Computed values

* (10-10)-oriented InAu surface (space group P6_3/mmc), 14.9 Å film: DFT-PBEsol WF 3.97 eV
* nickel(II) selenide (NiSe) (space group P4_2/mnm), (001)-oriented surface, 10.7 Å film: DFT-PBEsol WF 4.94 eV
* ZnAgTe2, slab cut parallel to the (110) plane, about 9 Å thick, with S for the outermost Te: DFT-PBEsol (remark: doubtful: the cells may differ in a second way, such as a distortion that only some of them made, so their differences needn't come from the stated change) WF 5.34 eV
* (100)-oriented SnGa8 surface (space group I4/mmm), 8.7 Å film: DFT (LDA) WF 4.27 eV
* Nb2Ta, slab cut parallel to the (001) plane, about 10 Å thick: DFT (LDA) WF 3.91 eV
* (10-10)-oriented IrLa surface (space group P6_3/mmc), 15.4 Å film: DFT (r2SCAN) WF 2.06 eV
* AlInPd2, slab cut parallel to the (110) plane, about 9 Å thick, with Hf for the outermost Al: DFT-PBEsol WF 4.19 eV
* Ga3In, slab cut parallel to the (100) plane, about 8 Å thick ({110} on the underlying tetragonal axes), with Sn for the outermost Ga: AM05 WF 3.92 eV
* (101)-oriented Bi2Ti surface (space group I4/mcm), 11.2 Å film: MVS WF 4.05 eV
* (100)-oriented Fe4YbGe2 surface (space group P4_2/mnm), 3.5 Å film: DFT-PBEsol WF 4.38 eV
* (010)-oriented BiRuAs surface (space group P2_1/c), 9.7 Å film: r2SCAN+SOC WF 4.44 eV
* (010)-oriented Pd3Co3Fe surface (space group Imm2), 3.5 Å film: DFT-PBEsol WF 4.83 eV